Q: What does r2SCAN+rVV10 give for C<sub>24</sub>H<sub>30</sub>F<sub>8</sub>N<sub>2</sub>O<sub>6</sub> (#2)?
A: The average Bader charge of C is 0.49 e, the average Bader charge of H is 0.10 e, the average Bader charge of O is -1.13 e, the average Bader charge of N is -1.26 e and the average Bader charge of F is -0.69 e.

Q: What does DFT-r2SCAN give for PdPt<sub>4</sub>S<sub>8</sub> (#166)?
A: The average Bader charge of Pd is 0.36 e, the average Bader charge of Pt is 0.51 e and the average Bader charge of S is -0.30 e.

Q: What does DFT-r2SCAN give for Ti<sub>5</sub>VC<sub>5</sub> (#12)?
A: The average Bader charge of Ti is 1.54 e, the average Bader charge of V is 1.63 e and the average Bader charge of C is -1.87 e.

Task: estimate the r2SCAN+rVV10 result for C2H7N3O3 (Pna21).
Answer: average Bader charge of C 0.98 e, average Bader charge of H 0.45 e, average Bader charge of O -0.86 e and average Bader charge of N -0.84 e

Q: What does r2SCAN+U give for Mn<sub>4</sub>O<sub>7</sub>F (#9)?
A: The average Bader charge of Mn is 2.01 e, the average Bader charge of O is -1.04 e and the average Bader charge of F is -0.73 e.

Q: What does r2SCAN+rVV10 give for C<sub>20</sub>H<sub>19</sub>NO<sub>4</sub>S (#1)?
A: The average Bader charge of C is 0.23 e, the average Bader charge of H is 0.07 e, the average Bader charge of O is -1.19 e, the average Bader charge of N is -1.28 e and the average Bader charge of S is 0.03 e.

Q: What does DFT-r2SCAN give for MgHf<sub>2</sub>Rh<sub>4</sub>Zn (#166)?
A: The average Bader charge of Mg is 1.59 e, the average Bader charge of Hf is 1.70 e, the average Bader charge of Rh is -1.31 e and the average Bader charge of Zn is 0.25 e.

Q: What does DFT-r2SCAN give for BaCN2 (P3121)?
A: The average Bader charge of Ba is 1.58 e, the average Bader charge of C is 1.64 e and the average Bader charge of N is -1.61 e.

Task: estimate the r2SCAN+rVV10 result for KSrAs (#62).
Answer: average Bader charge of K 0.72 e, average Bader charge of Sr 1.36 e and average Bader charge of As -2.08 e

Task: estimate the DFT-r2SCAN result for YInSn (#63).
Answer: average Bader charge of Y 1.51 e, average Bader charge of In -0.37 e and average Bader charge of Sn -1.13 e

Q: What does DFT-r2SCAN give for PbTh(AsO<sub>4</sub>)<sub>2</sub> (#12)?
A: The average Bader charge of Pb is 1.56 e, the average Bader charge of Th is 2.90 e, the average Bader charge of As is 2.83 e and the average Bader charge of O is -1.26 e.

Q: What does DFT-r2SCAN give for Mn<sub>2</sub>Co<sub>3</sub>Zn (#65)?
A: The average Bader charge of Mn is 0.45 e, the average Bader charge of Co is -0.31 e and the average Bader charge of Zn is 0.01 e.